Computed values

Q: What does hybrid DFT (HSE06) give for a Ga vacancy near the interface of amorphous Al2O3 on amorphous InGaZnO4 (2.2 Å into the amorphous InGaZnO4 from interface 1) (remark: one site in one model; a metastable level; the glass itself may hold the carrier; includes a wider rearrangement of the stack; this method missed its lab check)?
A: The E$_t$ − E$_v$ (+2/+1), a-InGaZnO$_4$ is 0.93 eV.

Task: estimate the rev-vdW-DF2 result for dissociation of CO from adsorbed Ir(acac)(CO)$_2$, leaving Ir(acac)(CO)* and CO*, on Ir(211) with 4.4 Al per nm² precovered (1.82 nm² cell, acac: acetylacetonate) (remark: this method missed its lab check on clean surfaces' barriers; only an estimate, as no saddle converged).
Answer: TS energy vs. gas-phase reactant -2.92 eV and transition-state destabilization relative to the clean surface, both energies referenced to the gas (positive = less stable) 1.42 eV

Q: What does hybrid DFT (HSE06) give for the (Ta$_{Zr}$–La$_{Zr}$) defect complex in monoclinic zirconium(IV) oxide (spin-1/2 center with charge -1 and roughly C1 symmetry)?
A: The total spin population on the La atoms is 0.00 electrons, the total spin population on the O atoms is 0.25 electrons, the total spin population on the Ta atoms is 0.64 electrons and the total spin population on the Zr atoms is 0.11 electrons.

Task: estimate the r²SCAN on r²SCAN+rVV10 geometries result for a surface O atom (bonded to H and 2 Al, and to Al of the adsorbate; donating 2 H bonds to O; 0.1 Å above the adsorbate-free surface's top heavy atom) beside the adsorbed product of the step O-H* + AlH3(NEtMe2) → O-AlH2(NEtMe2)* + H2 on (0001)-oriented α-Al$_2$O$_3$ with its surface hydroxylated to 15.3 bridging OH per nm² (adsorbate coverage of 0.73 per nm²) (remark: the product may have lower forms).
Answer: initial-state Bader charge of O (no core hole) -1.55 e and QTAIM charge of O in the presence of the core hole, including the hole's charge -0.98 e

Q: What does HSE06 on r²SCAN geometries give for a Ga atom (bonded to 4 O; 2.86 Å from the defect) at interstitial H (charge -1; as a hydroxyl; nearest metals Ga at 2.3 Å, Zn at 2.5 Å, Zn at 2.8 Å, Ga at 2.9 Å and In at 2.9 Å) in amorphous multicomponent oxide with In, Ga and Zn cations in a mole ratio of 2:3:1 (remark: such values missed their lab check; a learned potential made the glass; it may ionize in a larger cell; metals trap two of the electrons, and in HSE06 such forms are almost never as stable as charge +1)?
A: The quadrupole interaction constant C_Q of the ⁷¹Ga nucleus is -14.4 MHz.

Q: What does PBEsol ΔSCF on r²SCAN+rVV10 geometries give for a surface Ti atom (bonded to 5 N, and to O of the adsorbate; 0.1 Å below the adsorbate-free surface's top heavy atom; one of 4 alike) beside the adsorbed product of the step CCTBA → CO* + C11H10Co2O5* (CCTBA dissociates at its Co-C bond) on bare TiN(100) (coverage 0.86 per nm²) (remark: its lab check passed, but had no case like this; its calibration, in a metal, may not carry over; the product may have lower forms)?
A: The binding energy of the Ti 2p3/2 photoemission line (zero at the Fermi level, calibrated using one measured line) is 454.99 eV.

Task: estimate the DLPNO-CCSD(T)/CBS//B3LYP-D4 plus ωB97M-V/SMD solvation result for hydrolytic Zr–N bond scission by H2O in aqueous solution (oxidised zirconium nitride surface modelled as a ZrF$_3$-NH$_2$ cluster) (3 extra explicit H2O, pure water, hydrolysis reaction) (remark: this method missed its lab check; includes the metal's uptake of water; the metal may hold too few waters).
Answer: Gibbs free energy of the reactant complex relative to the separated reactants at 25 °C -149.7 kJ/mol, ΔG‡ (Zr–N cleavage, 25 °C, vs. separated reactants) -102.2 kJ/mol and product-complex free energy at 25 °C, referenced to the free reactants -145.9 kJ/mol

Task: estimate the HISS result for the (Ge$_{Ga}$–Fe$_{Ga}$) defect complex in gallium mononitride (spin state with total moment 5 μB for defect charge +1 and 4 μB for defect charge 0) (remark: such barriers missed their lab check, and real ones can be far lower).
Answer: height of the crossing point above the initial-state minimum in the configuration coordinate diagram, electron capture at q = +1 0.69 eV, Marcus barrier for electron capture in charge state +1 0.59 eV, classical barrier for hole capture at charge state 0 (configuration-coordinate diagram) 1.05 eV and Marcus-theory energy barrier to hole capture, initial charge 0 1.06 eV

Q: What does PBEsol on r²SCAN+rVV10 geometries give for anatase TiO$_2$ (101) (bulk I41/amd, free-standing slab, 6 cation layers) (2×1 surface cell, unpassivated surfaces, 2 Nd_Ti and 1 V_O per 39 Å² supercell, dopants in the first (outermost) cation layer) (remark: not checked against measurements)?
A: The solution energy (taking up hexagonal Nd2O3 and giving off rutile TiO2) is 0.541 eV per Nd and the change in E$_{vac}$(dopant side) − E$_{vac}$(far side) due to doping is -1.72 eV.

Q: What does LAK on r²SCAN geometries give for a Zn atom (bonded to 4 O at 1.89 to 2.20 Å) in amorphous multicomponent oxide with In, Ga and Zn cations in a mole ratio of 2:1:3 (pristine structure from quench run 4) (remark: such values missed their lab check; a learned potential made the glass)?
A: The ⁶⁷Zn C_Q is 29.2 MHz.

Task: estimate the DFT (r2SCAN) result for an O atom (bonded to 1 Ga and 3 Zn; 3.38 Å from the defect) at an O vacancy holding one H (charge +1; as H on metal; the missing O was bonded to 1 Ga and 2 Zn; nearest metals Ga at 1.8 Å, Zn at 1.9 Å, Zn at 2.6 Å, Zn at 3.4 Å and Ga at 3.4 Å) in amorphous oxide of Ga and Zn in the atomic ratio 1:2 (remark: such values missed their lab check; a learned potential made the glass).
Answer: ¹⁷O QCC (C_Q) -1.52 MHz and η (EFG) 0.48

Task: estimate the DFT (r2SCAN) result for a Ge dangling bond (backed by three Ge) with added F near the interface of GeO2 on Ge(001) (model 2) (2.3 Å into the Ge from interface 1) (remark: one site in one model; the site was built around H, so may be tight; a lower structure may be missing; not checked against measurements).
Answer: F binding energy at fixed charge state q = 0 (free-atom reference, positive = bound) 4.81 eV, dissociation energy to release a free F atom with the Fermi level at the VBM of Ge (positive if bound) 4.60 eV, energy required to remove F as a free atom with E$_F$ at the center of the Ge bandgap 4.47 eV and BE relative to gas-phase atomic F (E$_C$ − E$_F$ = 0 in Ge, positive = favorable binding) 4.34 eV

Task: estimate the optB88-vdW//rev-vdW-DF2 result for the reaction ScBr3* + Al* → ScBr2* + AlBr* on Al/Sc-terminated Al3Sc(111) precovered with 16.4 Al per nm² (cell cross-section 1.16 nm^2) (remark: the same calculation in rev-vdW-DF2 missed its lab check on clean surfaces' barriers; the surface itself rearranges; the layer rearranges into a lower form than its reference; an adsorbed state may be short-lived).
Answer: E$_{act}$ vs. separately adsorbed reactants 0.59 eV

Q: What does r²SCAN+rVV10 give for the reaction Ca-O + HF → Ca-F + H-O of one molecule with one Ca-O bond in CaMgSi$_2$O$_6$ in the amorphous state (for cleavage of one typical Ca–O bond of length 2.43 Å, Ca center bound to 7 O, departing O bound to 1 Si and 3 Ca, angles at O of 105°, 110° and 117° to the bond) (remark: a learned potential made the glass; other bonds change too)?
A: The ZPE correction to the energy of the reactant complex (relative to the isolated molecule and pristine glass) is 0.06 eV, the ΔZPE‡ relative to the separated gas molecule and glass host is 0.06 eV and the zero-point energy correction to the reaction energy (relative to the free gas and the empty glass) is 0.10 eV.

Task: estimate the r²SCAN ΔSCF result for an In atom (with a share of the trapped electrons; neighbours O at 2.15, 2.15, 2.23 and 2.34 Å; nearest metal Zn at 2.70 Å; 2.08 Å from the defect) at an O vacancy (charge 0; the missing O was bonded to 2 In and 1 Zn; nearest metals Zn at 1.2 Å, In at 1.9 Å, In at 2.1 Å, Zn at 3.2 Å and Zn at 3.4 Å) in amorphous oxide of In and Zn in the atomic ratio 1:3 (remark: not checked against measurements; a learned potential made the glass).
Answer: In 3d core-level binding energy shift relative to the In average in the defect-free film -0.16 eV

Q: What does rev-vdW-DF2 give for the band of the O-H stretch of OH bonded to Hf (the highest in wavenumber of 3 such; one mode per cell) at the reacting site after the step O-Hf(NEtMe)(OH)2* + H2O → O-Hf(OH)3* + HNEtMe (earlier: Hf(NEtMe)4 binds at O-H and loses NEtMe as HNEtMe, then H2O replaces the grafted group's NEtMe with OH, releasing HNEtMe (twice)) on α-cristobalite SiO$_2$(101) with a single-silanol density of 4.9 nm⁻² (supercell cross-section 1.6 nm²) (remark: the product may have lower forms)?
A: The mean length of the bonds involved in the stretch is 0.964 Å.

Q: What does RPBE + harmonic transition-state theory on rescaled rev-vdW-DF2 geometries and vibrations give for outward diffusion of H at the Al-terminated NiAl(100) surface (1.5 H atoms/nm², from its most stable site 2.15 to 4.3 Å deep to that up to 2.15 Å deep, no tunneling) (remark: not checked against measurements)?
A: The base-10 logarithm of the rate constant in s⁻¹ at 200 °C is 8.8, the base-10 logarithm of the rate constant in s⁻¹ at 300 °C is 9.6 and the base-10 logarithm of the rate constant in s⁻¹ at 400 °C is 10.1.

Q: What does LDA on r²SCAN+rVV10 geometries give for a shorted capacitor of polar (Pca21) Hf0.5Zr0.5O2 (001) between Au(111) electrodes (8 cation planes thick, ordered alloy, fcc Au strained to fit the film, abrupt single-domain model, polarization counted from cubic fluorite) (remark: not checked against measurements; an electrode reconstructed)?
A: The out-of-plane E-field in the film (negative if depolarizing) is 0.5 MV/cm.

Task: estimate the r²SCAN+rVV10//rev-vdW-DF2 result for SiH$_2$Cl on nickel-terminated δ-Ni$_2$Si(100) (axes b < a < c) with a pre-existing CH$_2$CHCH$_2$ coverage of 2.9 per nm² (cell cross-section 1.05 nm^2) (remark: the same calculation in rev-vdW-DF2 missed its lab check on clean surfaces; the layer rearranges into a higher form than its reference, and a lower one may exist).
Answer: energy of formation from SiH$_4$(g), HCl(g) and H$_2$(g) -2.27 eV and adsorption energy relative to that on the clean surface (positive = destabilized) 0.79 eV

Q: What does G0W0@ωB97X-D3(BJ)//ωB97X-D3(BJ) give for gaseous Rh(OMe)2 (name: dimethoxorhodium) (remark: not checked against measurements)?
A: The electron binding energy of occupied level 1, numbered downward from the highest with degenerate levels taken together is 8.6 eV, the electron binding energy of occupied level 2, numbered downward from the highest with degenerate levels taken together is 8.8 eV, the electron binding energy of occupied level 3, numbered downward from the highest with degenerate levels taken together is 9.1 eV, the electron binding energy of occupied level 4, numbered downward from the highest with degenerate levels taken together is 9.4 eV, the electron binding energy of occupied level 5, numbered downward from the highest with degenerate levels taken together is 9.8 eV and the electron binding energy of occupied level 6, numbered downward from the highest with degenerate levels taken together is 10.0 eV.

Task: estimate the G0W0@ωB97X-D3(BJ)//ωB97X-D3(BJ) result for gaseous SiF2(NCO) (name: difluoro(isocyanato)silicon) (remark: not checked against measurements).
Answer: electron binding energy of occupied level 13, numbered downward from the highest with degenerate levels taken together 21.2 eV, electron binding energy of occupied level 14, numbered downward from the highest with degenerate levels taken together 29.9 eV, electron binding energy of occupied level 15, numbered downward from the highest with degenerate levels taken together 34.9 eV, electron binding energy of occupied level 16, numbered downward from the highest with degenerate levels taken together 37.8 eV and electron binding energy of occupied level 17, numbered downward from the highest with degenerate levels taken together 38.3 eV

Q: What does HSE06-D3(BJ)//r²SCAN+rVV10 give for the etch step (*Ge)2(*GeI)GeI + HF(g) → (*Ge)2(*GeI)GeF + HI(g) (HF replacing I) on Ge(100)(2×1)-I, one I atop each dimer atom (1.28 nm^2 surface supercell) (remark: r2SCAN+rVV10 missed its lab check on barriers)?
A: The activation energy from the adsorbed state is 1.45 eV, the relative energy of the transition state, with the separated reactants as zero is 1.26 eV and the backward barrier from the adsorbed product state is 0.86 eV.

Q: What does r²SCAN on HSE06 geometries give for the (Ti$_{Hf}$–Ba$_{Hf}$) defect complex in baddeleyite-type hafnium(IV) oxide (charge -3, spin 1/2, about C1 symmetry, nucleus: O with 3 Hf at 2.13 to 2.23 Å and 1 Ti at 2.24 Å, 2.24 Å from the atom with the most spin)?
A: The ¹⁷O C$_Q$ is -0.39 MHz and the Voronoi spin population of the atom is 0.018 electrons.

Q: What does hybrid DFT (HSE06) give for gold hopping between interstitial positions in aluminium arsenide (path: the lowest for long-range travel, charge +1) (remark: not checked against measurements)?
A: The migration energy is 0.19 eV.

Task: estimate the r²SCAN+rVV10 result for the reaction Si-O + HCl → Si-Cl + H-O of one molecule with one Si-O bond in amorphous HfSiO4 (at one 1.57 Å bond picked for a low transition state, with the attacked Si bonded to 4 O, and the leaving O to 1 Si and 1 Hf at an angle of 163° to the bond, in the product) (remark: a learned potential made the glass; other bonds change too; the molecule splits at another bond first; the attacked bond doesn't fully break).
Answer: Bader charge on Si at the site of attack 3.21 e, partial charge (Bader) on the leaving O -1.42 e, atoms-in-molecules (AIM) net charge of the molecule's chlorine -0.74 e and QTAIM charge of the transferred H atom 0.65 e

Task: estimate the LAK on r²SCAN geometries result for a Ga atom (bonded to 4 O; 3.24 Å from the defect) at an O vacancy with two H 4.0 and 5.8 Å away (charge +2; as one H on metal and a hydroxyl; the missing O was bonded to 3 Ga; the metals nearest to the vacant site are Ga at 2.1 Å, Ga at 2.2 Å, Ga at 2.6 Å, Ga at 2.8 Å and Ga at 3.0 Å) in amorphous oxide of In and Ga in the atomic ratio 1:5 (remark: such values missed their lab check; a learned potential made the glass; includes a lasting rearrangement of the glass).
Answer: quadrupole interaction constant C_Q of the ⁷¹Ga nucleus -13.4 MHz

Q: What does r²SCAN + one-dimensional multiphonon theory with HSE06 coupling give for Os$_{Mg}$ in magnesium monoxide (spin state with total moment 0 μB for defect charge 0 and 1 μB for defect charge -1) (remark: from an extrapolated curve; such values missed their lab check badly, and real capture can be far faster)?
A: The direct multiphonon-emission cross section for conduction-band electron capture at room temperature, q = 0 is 1.6e-20 cm².

Q: What does rev-vdW-DF2 give for the reaction Ru(CH3)Cp(CO)2* → RuCp(CO)2* + CH3* on Ru(0001) precovered with 10.1 O per nm² (1.59 nm² cell)?
A: The Ru–C distance in the transition state, breaking bond is 3.06 Å, the rigid-slab imaginary frequency at the first-order saddle point, given as a positive number is 40 cm^-1, the Bader charge on the adsorbate in the transition state (net) is 0.60 e and the ZPE correction to E$_a$,fwd is -0.02 eV.

Q: What does r²SCAN on r²SCAN+rVV10 geometries give for a C atom (in C9H15Pt; bonded to 3 H and Pt; 4.4 Å above the adsorbate-free surface's top heavy atom; one of 2 alike) of the adsorbed product of the step Pt(MeCp)Me3 → C9H15Pt* + H* (Pt(MeCp)Me3 dissociates at a C-H bond of the ring's methyl) on Pt(111)-(2×2)-O (θ = 1/4, fcc sites) (adsorbate coverage of 0.94 per nm²) (remark: the program warned about the relaxation's electronic state; the product may have lower forms; a charge-transfer final state, so the main line may lie higher)?
A: The QTAIM charge of C in the presence of the core hole, including the hole's charge is -1.05 e and the increase in the adsorbate's Bader electron population with the core hole (an overestimate of the charge transfer) is 0.72.

Task: estimate the r²SCAN-D4//ωB97X-D3(BJ) result for gaseous AsMe2(NHtBu) (name: (tert-butylamino)dimethylarsine) (remark: not checked against measurements).
Answer: IP_vert 8.01 eV and IP_ad 7.19 eV

Q: What does HSE06//r²SCAN+rVV10 give for the removal of one surface atom as CS2(g) on S-covered 4H-SiC(11$\bar{2}$0) (bare starting surface, 3.7 S nm⁻²) (1.07 nm^2 surface supercell) (remark: not checked against measurements; an upper bound)?
A: The E$_{removal}$ (easiest site found, any ligands from the surface) is 5.28 eV.

Q: What does HISS give for C on Si's site near the interface of nitrided SiO2 on the polar faces of 4H-SiC (1.1 Å into the 4H-SiC from interface 2, the C face, (000-1), of 4H-SiC against nitrided SiO2, at a site bonded to 2 C + 2 N) (remark: one site in one model; includes a wider rearrangement of the stack; its rebonding leaves an atom further out short of a bond; not converged with the cell's size; the same calculation in HSE06 missed its lab check)?
A: The Fermi level above the 4H-SiC VBM at which charge states +2 and +1 have equal formation energy is 1.05 eV.